Calculated properties

Within GLLB-SC, Cd5PbS6 [Cm, no. 8] (on the lattice of Cd5HgS6) is found to have an electron effective mass m* of 0.32 m₀. Within PW91, TiNbGe2Si2 [F222, no. 22] is found to have a formation energy from the elements of -0.42 eV per atom. Sc5InN6 [P2/m] (+1% uniaxial strain along [010]) was studied in r²SCAN, where its computed direct band gap equals 0.888 eV. Cu4SeTe3 [P4mm] was studied in vdW-DF-cx, where its DOS within ~0.2 eV of EF equals 0.572 states/eV per atom. WAlB3 [Cm, no. 8] was studied in GGA-PBEsol, where its V/N equals 10.2 A^3/atom. Within r²SCAN, InAsO4 [Cmmm, no. 65] is found to have a V/N of 11.0 A^3/atom. SrPbAsBr [Pmm2, no. 25] (at 1.5 GPa) was studied in GLLB-SC, where its reciprocal of the direction-averaged inverse hole effective mass equals 0.907 m₀. cubic CsPbF3 was studied in GGA-PBEsol, where its reciprocal of the direction-averaged inverse hole effective mass equals 0.317 m₀. CoNiGe2 [Pmc21] was studied in r²SCAN, where its V/N equals 13.1 A^3/atom. Within HSE, BeCe2As2Te [P-6m2, no. 187] is found to have a net spin moment of 0.33 Bohr magnetons per atom. InAl2N3 [Cmc21] (-2% biaxial strain in the (001) plane) was studied in r²SCAN, where its longest N bond length in the first coordination shell equals 1.895 Å and its perpendicular strain ε⊥ along the (001) normal equals 1.180 %. Within PET-OMAD-S (machine-learned potential), PtPd3Ni2Si3 [Amm2, no. 38] is found to have a V/N of 13.0 A^3/atom. Within GGA-PBEsol, B2 BeNi (+1.6% biaxial strain in the (001) plane, other dimensions held) is found to have a lowest optical phonon frequency at Γ (imaginary shown as negative) of 474.0 cm-1. TiBiAl2O6 [R3, no. 146] (on the lattice of TiBiFe2O6) was studied in revPBE, where its net spin moment equals 0.10 Bohr magnetons per atom. Na2NBr [P-6m2, no. 187] was studied in GGA-PBEsol, where its computed Eg equals 0.00 eV. Within revPBE, Cu2S [Pn-3m, no. 224] is found to have a shear modulus (VRH average) of 1.31 GPa, a Young's modulus (Voigt–Reuss–Hill average) of 3.90 GPa, an elastic tensor component C11 of 57.24 GPa, an elastic tensor component C12 of 55.63 GPa and an elastic tensor component C44 of 1.82 GPa. Within vdW-DF2, NaAgLi2H8N4 [C2, no. 5] is found to have a computed Eg of 2.29 eV. KBH8O7 [P-1] was studied in MACE-MPA-0+D3(BJ) (machine-learned potential), where its lowest optical phonon frequency at Γ (imaginary shown as negative) equals -29.31 cm-1. ordered Ga0.5Al0.5Se0.5S0.5 [P3m1, no. 156] (-1.2% biaxial strain in the (0001) plane) was studied in PBE+D3(BJ), where its lowest optical phonon frequency at Γ (imaginary shown as negative) equals 21.28 cm-1, its average high-frequency dielectric constant equals 6.784 and its long-wavelength index of refraction (isotropic average) equals 2.604. Within GGA-PBE, HfTaCN [Pmn21, no. 31] is found to have a DOS within ~0.4 eV of EF of 0.567 states/eV per atom. Within GGA-PBE, ordered MgS0.25Se0.5Te0.25 [P3m1, no. 156] is found to have an electron effective mass m* of 0.22 m₀. Within DFT-LDA, rhombohedral Sb [R-3m] (+6.75% shear strain between [0001] and [1-100]) is found to have a computed Eg of 0.00 eV. Experiment gives unstrained Sb (amorphous) a band gap of 0.1 eV. Within GGA-PBE, vacancy-ordered double perovskite Cs2SnBr6 [Fm-3m] is found to have a computed direct band gap of 1.206 eV. Within GGA-PBEsol, C11b Cr2Al [I4/mmm] (+2% uniaxial strain along [110]) is found to have a V/N of 12.4 A^3/atom. ordered Ga0.8In0.2P0.8As0.2 [R3m, no. 160] was studied in DFT-LDA, where its V/N equals 21.4 A^3/atom. CaHfO2S [P4/mmm] (at 3 GPa) was studied in SevenNet-l3i5 (machine-learned potential), where its elastic tensor component C44 equals 34.74 GPa. Within SevenNet-0 (machine-learned potential), TiV3O8 [Pmm2, no. 25] is found to have a highest phonon frequency at q = 0 for the cell used in the calculation of 680.4 cm-1 and an energy difference ΔE with respect to the Immm ordered configuration of -1.512 meV atom⁻¹. Within DFT-LDA, Pb2TiSnO6 [P4mm] (-2.4% uniaxial strain along [001]) is found to have an average transverse strain of 0.598 %. Within GGA-PBEsol, MgScGaO4 [R3m, no. 160] is found to have a reciprocal of the direction-averaged inverse hole effective mass of 1.458 m₀. Within PET-OMat-S (machine-learned potential), Pb2HgSeTe2 [P-3m1, no. 164] (remark: doubtful: the cell is unstable against strain in DFT) is found to have an elastic tensor component C11 of 46.64 GPa, an elastic tensor component C12 of 49.80 GPa, an elastic tensor component C13 of 35.07 GPa, an elastic tensor component C33 of 56.85 GPa and an elastic tensor component C44 of -8.44 GPa. Within GGA-PBEsol, TaNbSe5 [Amm2] is found to have an a-axis length of 4.959 Å, a lattice parameter b of 5.103 Å, a unit cell dimension c of 15.26 Å, a ρ_calc of 5.751 g cm⁻³, an average nearest-neighbor distance of 2.491 Å and a shortest Se–neighbor distance in the first coordination shell of 2.453 Å. A sheet of NbReS4 (+4.8% biaxial strain in its plane) was studied in GGA-PBE, where its EA equals 5.16 eV.